DFT results

r2SCAN+rVV10 gives the etch step (*Si)2(*SiH)SiF + HF(g) + H2O(g) → (*Si)2SiF2 + *SiH2 + H2O(g) (HF breaking the Si-Si dimer bond, with H2O as the proton's relay; doped with P; P in place of a subsurface Si, two bonds from the site) on H-terminated Si(100)-(2×1) (one H per dimer atom) (periodic slab with a lateral area of 1.18 nm²) (remark: a state is metallic, and so sensitive to the k-mesh; the saddle covers only part of the step) a Si-F distance at the transition state (a bond that the reaction forms) of 1.67 Å, a O-H distance at the transition state (a bond that the reaction forms) of 1.01 Å, a Si-H distance at the transition state (a bond that the reaction forms) of 2.06 Å, a fluorine–hydrogen separation in the transition state for the bond that breaks of 1.55 Å, an oxygen–hydrogen separation in the transition state for the bond that breaks of 1.06 Å and a scissile Si–Si bond length in the transition-state geometry of 3.21 Å. r2SCAN+rVV10 gives the etch step (*O)3SiF + HF(g) + HF(g) → (*O)2SiF2 + *OH + HF(g) (HF breaking the Si-O back bond, with a second HF as the proton's relay) on (101) face of low cristobalite (SiO₂) bearing 4.9 F atoms per nm² (periodic slab with a lateral area of 1.63 nm²) a Si-F distance at the transition state (a bond that the reaction forms) of 1.85 Å, a F-H distance at the transition state (a bond that the reaction forms) of 1.10 Å, a O-H distance at the transition state (a bond that the reaction forms) of 1.16 Å, a F-H distance at the transition state (a bond that the reaction breaks, shorter of two) of 1.19 Å, a F-H distance at the transition state (a bond that the reaction breaks, longer of two) of 1.19 Å and a silicon–oxygen separation in the transition state for the bond that breaks of 1.75 Å.